4H-CSi, zinc incorporated on the carbon sublattice, 4H polytype, hexagonal carbon site, q = +1, 3 unpaired spins, without phonon-carrier scattering, defect density 1e20 cm⁻³ | r2SCAN + T-matrix and Boltzmann transport (remark: this method missed its lab check on dopants that give free carriers; the defect's scattering is probably a little low; leaves out scattering by the defect's spin or reorientation) | in-plane (⊥ c) lattice thermal conductivity at 300 K: 177 W/m-K | lattice thermal conductivity along the c axis at 300 K: 156 W/m-K